Computed values

1. BeGeAsP [#9]: DFT-r2SCAN (remark: signs depend on the cell's orientation) electronic EO coefficient r23^el -1.44 pm/V, electronic EO coefficient r13^el 1.45 pm/V, electronic EO coefficient r42^el -1.45 pm/V, electronic EO coefficient r51^el 1.45 pm/V, electronic EO coefficient r11^el -0.66 pm/V, electronic EO coefficient r62^el 0.06 pm/V
2. CsZn2BO3Cl2 [#155]: DFT-r2SCAN (remark: signs depend on the cell's orientation) electronic EO coefficient r11^el -0.41 pm/V, electronic EO coefficient r41^el 0.00 pm/V
3. ZnGaAlSe4 [I-4]: DFT-r2SCAN (remark: signs depend on the cell's orientation) electronic EO coefficient r63^el -2.59 pm/V, electronic EO coefficient r41^el -2.53 pm/V, electronic EO coefficient r51^el 0.34 pm/V, electronic EO coefficient r13^el 0.35 pm/V
4. silver beryllium tin selenide Ag2BeSnSe4 [#82]: r²SCAN and r²SCAN+rVV10 (remark: signs depend on the cell's orientation) electronic EO coefficient r41^el -4.13 pm/V, electronic EO coefficient r63^el -4.14 pm/V, electronic EO coefficient r13^el -4.18 pm/V, electronic EO coefficient r51^el -4.18 pm/V
5. ordered Mg0.25Cd0.75Te [#215]: r²SCAN and r²SCAN+rVV10 (remark: signs depend on the cell's orientation) electronic EO coefficient r41^el -3.83 pm/V
6. AlAgGeS4 [#82]: DFT-r2SCAN (remark: signs depend on the cell's orientation) electronic EO coefficient r41^el 2.19 pm/V, electronic EO coefficient r63^el 2.20 pm/V, electronic EO coefficient r13^el -0.30 pm/V, electronic EO coefficient r51^el -0.30 pm/V
7. yttrium tantalum oxide Y3TaO7 [#20]: DFT-r2SCAN (remark: signs depend on the cell's orientation) electronic EO coefficient r41^el 0.04 pm/V, electronic EO coefficient r63^el 0.03 pm/V, electronic EO coefficient r52^el 0.04 pm/V
8. ordered Hf0.875Zr0.125O2 [#119]: DFT-r2SCAN (remark: signs depend on the cell's orientation) electronic EO coefficient r51^el 0.04 pm/V, electronic EO coefficient r13^el 0.04 pm/V
9. InPSe2S2 [#5]: r²SCAN and r²SCAN+rVV10 (remark: signs depend on the cell's orientation) electronic EO coefficient r61^el -3.62 pm/V, electronic EO coefficient r12^el -3.75 pm/V, electronic EO coefficient r32^el 3.37 pm/V, electronic EO coefficient r41^el 3.37 pm/V, electronic EO coefficient r52^el 3.59 pm/V, electronic EO coefficient r63^el 3.53 pm/V
10. lithium tantalum niobium oxide Li4Ta3NbO12 [#146]: DFT-r2SCAN (remark: signs depend on the cell's orientation) electronic EO coefficient r33^el -2.96 pm/V, electronic EO coefficient r51^el -0.62 pm/V, electronic EO coefficient r13^el -0.62 pm/V, electronic EO coefficient r22^el -0.03 pm/V, electronic EO coefficient r11^el 0.04 pm/V, electronic EO coefficient r41^el 0.00 pm/V
11. lanthanum copper aluminum sulfide La2CuAlS5 [#36]: DFT-r2SCAN (remark: signs depend on the cell's orientation) electronic EO coefficient r33^el -0.10 pm/V, electronic EO coefficient r23^el -0.39 pm/V, electronic EO coefficient r13^el -0.53 pm/V, electronic EO coefficient r42^el -0.39 pm/V, electronic EO coefficient r51^el -0.54 pm/V
12. Sr2As6O11 [#1]: DFT-r2SCAN (remark: signs depend on the cell's orientation) electronic EO coefficient r23^el -0.53 pm/V, electronic EO coefficient r32^el -0.41 pm/V, electronic EO coefficient r42^el -0.61 pm/V, electronic EO coefficient r33^el -0.18 pm/V, electronic EO coefficient r22^el -0.38 pm/V, electronic EO coefficient r61^el -0.08 pm/V
13. potassium thioantimonate (K3SbS4) [#217]: r²SCAN and r²SCAN+rVV10 (remark: signs depend on the cell's orientation) electronic EO coefficient r41^el -3.45 pm/V
14. RhSi2O13P3 [#150]: DFT-r2SCAN (remark: signs depend on the cell's orientation) electronic EO coefficient r11^el 0.04 pm/V, electronic EO coefficient r41^el 0.00 pm/V
15. InNbTe2O8 [#29]: DFT-r2SCAN (remark: signs depend on the cell's orientation) electronic EO coefficient r33^el -0.74 pm/V, electronic EO coefficient r42^el -0.56 pm/V, electronic EO coefficient r23^el -0.61 pm/V, electronic EO coefficient r51^el -0.46 pm/V, electronic EO coefficient r13^el -0.45 pm/V
16. Mg4CdS5 [I-4m2]: DFT-r2SCAN (remark: signs depend on the cell's orientation) electronic EO coefficient r51^el 0.80 pm/V, electronic EO coefficient r13^el 0.79 pm/V
17. LaY2ScSe6 [R3]: r²SCAN and r²SCAN+rVV10 (remark: signs depend on the cell's orientation) electronic EO coefficient r13^el 0.34 pm/V, electronic EO coefficient r22^el 0.41 pm/V, electronic EO coefficient r11^el -0.39 pm/V, electronic EO coefficient r33^el 0.28 pm/V, electronic EO coefficient r51^el 0.34 pm/V, electronic EO coefficient r41^el 0.00 pm/V
18. Janus SnSeS [P3m1]: r²SCAN and r²SCAN+rVV10 (remark: signs depend on the cell's orientation) electronic EO coefficient r22^el 0.71 pm/V, electronic EO coefficient r33^el 1.33 pm/V, electronic EO coefficient r51^el 0.47 pm/V, electronic EO coefficient r13^el 0.33 pm/V
19. NbPtGa [F-43m]: DFT-r2SCAN (remark: signs depend on the cell's orientation) electronic EO coefficient r41^el -2.41 pm/V
20. strontium magnesium nickel hydride SrMgNiH4 [#198]: DFT-r2SCAN (remark: signs depend on the cell's orientation) electronic EO coefficient r41^el -1.65 pm/V
21. TbBS3 [#33]: DFT-r2SCAN (remark: signs depend on the cell's orientation) electronic EO coefficient r42^el -1.73 pm/V, electronic EO coefficient r23^el -1.74 pm/V, electronic EO coefficient r33^el 1.46 pm/V, electronic EO coefficient r13^el 0.53 pm/V, electronic EO coefficient r51^el 0.50 pm/V
22. Sr2LaF7 [P3m1]: DFT-r2SCAN (remark: signs depend on the cell's orientation) electronic EO coefficient r22^el -0.23 pm/V, electronic EO coefficient r33^el 0.05 pm/V, electronic EO coefficient r13^el 0.07 pm/V, electronic EO coefficient r51^el 0.07 pm/V
23. cubic lithium zinc antimonide: DFT-r2SCAN (remark: signs depend on the cell's orientation) electronic EO coefficient r41^el 5.67 pm/V
24. bismuth magnesium titanate (Bi2MgTiO6) [#1]: DFT-r2SCAN (remark: signs depend on the cell's orientation) electronic EO coefficient r11^el -1.19 pm/V, electronic EO coefficient r22^el -1.11 pm/V, electronic EO coefficient r12^el -0.11 pm/V, electronic EO coefficient r62^el -0.53 pm/V, electronic EO coefficient r51^el 0.60 pm/V, electronic EO coefficient r33^el 0.44 pm/V
25. gallium aluminum oxide GaAlO3 [#155]: DFT-r2SCAN (remark: signs depend on the cell's orientation) electronic EO coefficient r11^el 0.13 pm/V, electronic EO coefficient r41^el 0.00 pm/V
26. AlScCO [#186]: DFT-r2SCAN (remark: signs depend on the cell's orientation) electronic EO coefficient r33^el 3.61 pm/V, electronic EO coefficient r51^el -1.49 pm/V, electronic EO coefficient r13^el -1.09 pm/V
27. calcium silver tin sulfide CaAg2SnS4 [#121]: r²SCAN and r²SCAN+rVV10 (remark: signs depend on the cell's orientation) electronic EO coefficient r41^el 1.85 pm/V, electronic EO coefficient r63^el 1.86 pm/V
28. AsPO5 [P212121]: DFT-r2SCAN (remark: signs depend on the cell's orientation) electronic EO coefficient r63^el -0.12 pm/V, electronic EO coefficient r52^el -0.11 pm/V, electronic EO coefficient r41^el -0.12 pm/V
29. CaAs2S4 [#1]: r²SCAN and r²SCAN+rVV10 (remark: signs depend on the cell's orientation) electronic EO coefficient r11^el 8.30 pm/V, electronic EO coefficient r33^el -3.17 pm/V, electronic EO coefficient r13^el -1.28 pm/V, electronic EO coefficient r31^el -1.05 pm/V, electronic EO coefficient r23^el 1.03 pm/V, electronic EO coefficient r22^el 2.59 pm/V
30. CuBS2 [P21]: DFT-r2SCAN (remark: signs depend on the cell's orientation) electronic EO coefficient r61^el -4.46 pm/V, electronic EO coefficient r12^el -4.53 pm/V, electronic EO coefficient r22^el 3.05 pm/V, electronic EO coefficient r43^el -2.52 pm/V, electronic EO coefficient r63^el 1.16 pm/V, electronic EO coefficient r32^el -2.16 pm/V
31. Al2MgTe3Se [#1]: r²SCAN and r²SCAN+rVV10 (remark: signs depend on the cell's orientation) electronic EO coefficient r41^el 2.40 pm/V, electronic EO coefficient r52^el 2.38 pm/V, electronic EO coefficient r63^el 2.47 pm/V, electronic EO coefficient r23^el 0.64 pm/V, electronic EO coefficient r51^el -0.63 pm/V, electronic EO coefficient r13^el -0.65 pm/V
32. Li4BH10N3 [#199]: DFT-r2SCAN (remark: signs depend on the cell's orientation) electronic EO coefficient r41^el -0.02 pm/V